{"formula": "moganite (SiO2)", "case": "interstitial silver (Ag_i)", "xc": "the study of a defect (r²SCAN, against HSE06's band edges)", "mid-gap defect formation energy in the most favourable chemical-potential limit [eV]": 2.60, "energy to form the interstitial from its elemental reservoir at a mid-gap Fermi level [eV]": 2.60}